DFT results

When anatase titanium(IV) oxide (under biaxial strain of -1% in the (110) plane) is calculated with PET-OMat-S (machine-learned potential), the energy relative to the unstrained structure is 1.528 meV/atom and the average of the two in-plane principal stresses (tension taken as positive) is -2.096 GPa.